freestanding HfO2 membrane with (-111) faces and 6 cation layers, derived from the monoclinic P21/c polymorph, 2 substitutional Y (Hf site, second cation layer) and 1 V_O per 44 Å² supercell, clean slab / one-shot HSE06 on r²SCAN+rVV10 orbitals and geometries (remark: not checked against measurements; includes a move of the O vacancy to the surface) / ΔE_sol (host + bixbyite Y2O3 → doped host + monoclinic HfO2): 0.277 eV per Y